First-principles data

Q: What does DFT (PBEsol) give for FePt2Pd2Ni3 (P2/m)?
A: The mean atomic volume is 13 Å³ per atom.

Task: estimate the r2SCAN meta-GGA result for Mg<sub>2</sub>PdAu<sub>3</sub>Zn<sub>10</sub> (Cm).
Answer: average bond length from Pd to its 11 closest atoms 2.723 Å and average bond length from Au to its 11 closest atoms 2.765 Å

Q: What does HSE06 hybrid DFT give for the (010) lithium sulfide surface (Pnma) (thickness t = 5.6 Å)?
A: The theoretical band gap is 4.0 eV.

Task: estimate the r2SCAN meta-GGA result for Hf substituting for Ag in Ag2O3 (Fdd2) (1 in 12).
Answer: theoretical width of the largest electronic gap close to E<sub>F</sub> 0.647 eV and theoretical energy gap between occupied and unoccupied states 0.000 eV

Q: What does r2SCAN meta-GGA give for the (110) surface of Mg4ScZn5 (P4/mmm) (6.9 Å film)?
A: The mean nearest-neighbour (NN) spacing is 2.808 Å and the smallest interatomic separation is 2.779 Å.

Q: What does DFT (PBEsol) give for Ti<sub>2</sub>HgBr<sub>4</sub> (C2/m)?
A: The heat of formation is -1.1 eV per atom.

Task: estimate the r2SCAN meta-GGA result for Ni substituting for Cu (site 1 of 3) in Cu5In (Cmmm) (1 in 30).
Answer: ΔE<sub>sub</sub> -0.1 eV

Task: estimate the HISS result for the (110) Zr<sub>6</sub>N<sub>5</sub> surface (C2/m) (thickness t = 9.3 Å) (remark: doubtful: it includes the strain energy of another functional's geometry).
Answer: specific surface energy 2.4 J/m^2

Task: estimate the r²SCAN+rVV10 result for Sr<sub>2</sub>Pt<sub>3</sub>AuSi<sub>4</sub> (P-4m2).
Answer: density of states N(E) averaged over approximately E<sub>F</sub> ± 0.4 eV 0.399 states/eV per atom

Q: What does DFT (PBEsol) give for the (100) surface of Cs2MgCl4 (I4/mmm) (12.6 Å film)?
A: The electron affinity (EA) is 1.6 eV.

Q: What does r2SCAN meta-GGA give for ordered Hf<sub>2</sub>Sn<sub>0.5</sub>Ge<sub>0.5</sub> (P4/mcc)?
A: The density of states N(E) averaged over approximately E<sub>F</sub> ± 0.4 eV is 0.410 states/eV per atom.

Q: What does MS1 give for Sc<sub>2</sub>ZrNiAu<sub>2</sub>Al<sub>3</sub> (Amm2)?
A: The theoretical band gap is 0.0 eV.

Task: estimate the DFT (PBEsol) result for substitutional vanadium (site 1 of 4) in manganese (I-43m) (1/29 substitution) (remark: doubtful).
Answer: ΔE<sub>sub</sub> -0.6 eV

Task: estimate the HSE06 hybrid DFT result for the point defect H<sub>i</sub><sup>0</sup> in WPt<sub>2</sub>Ni<sub>2</sub> (C2/m) (periodic cell with 30 atoms).
Answer: density of states N(E) averaged over approximately E<sub>F</sub> ± 0.4 eV 0.463 states/eV per atom

Q: What does PET-MAD-S 1.6 (machine-learned potential) give for the point defect Vac<sub>Rh</sub><sup>0</sup> in TiRh<sub>2</sub>Sn (I4/mmm) (vs. pure elements, 32 atoms/cell)?
A: The E<sub>form</sub> is 1.6 eV.

Task: estimate the optB88-vdW result for a (100) film of LaPtRhGe2 (about 8 Å thick (on the ordered crystal's own axes), with Ni for the outermost Pt).
Answer: theoretical band gap 0.0 eV

Q: What does HSE06 hybrid DFT give for the point defect Vac<sub>N</sub><sup>0</sup> in Ti<sub>4</sub>SbN<sub>2</sub>S (P-6m2) (periodic cell with 32 atoms)?
A: The density of states N(E) averaged over approximately E<sub>F</sub> ± 0.4 eV is 0.428 states/eV per atom.

Task: estimate the HSE06 hybrid DFT result for the point defect Sb<sub>P</sub> (site 2 of 4) in Ga<sub>3</sub>Al<sub>4</sub>P<sub>4</sub>As<sub>3</sub> (R3m) (1/12 substitution).
Answer: theoretical width of the largest electronic gap close to E<sub>F</sub> 1.968 eV and theoretical energy gap between occupied and unoccupied states 1.968 eV

Task: estimate the SG4 result for the (100) Ba<sub>2</sub>Sr<sub>2</sub>P<sub>2</sub>O surface (I4/mmm) (thickness t = 12.1 Å) (remark: doubtful: it includes the strain energy of another functional's geometry).
Answer: specific surface energy 0.8 J/m^2

Task: estimate the DFT (PBEsol) result for ordered In<sub>0.25</sub>Ga<sub>0.75</sub>As<sub>0.5</sub>Sb<sub>0.5</sub> (Fmm2).
Answer: average bond length from In to its 4 closest atoms 2.710 Å

Task: estimate the DFT (PBEsol) result for the (11-20) surface of UBi2O6 (P-3m1) (7.8 Å film).
Answer: specific surface energy 0.6 J/m^2

Task: estimate the TPSS result for the (110) BeOsSi surface (I4mm) (thickness t = 10.5 Å).
Answer: theoretical band gap 0.0 eV

Q: What does r2SCAN meta-GGA give for the point defect Cd<sub>La</sub> in monoclinic lanthanum tantalate (1/4 substitution) (remark: doubtful: the result may have an error that comes from the set-up or the analysis)?
A: The doped-site bond distance d<sub>avg</sub>, averaged over the 8 nearest neighbours is 2.537 Å.

Task: estimate the DFT (PBEsol) result for the (10-10) ZrTi<sub>5</sub> surface (P-62m) (thickness t = 4.4 Å).
Answer: density of states N(E) averaged over approximately E<sub>F</sub> ± 0.2 eV 2.070 states/eV per atom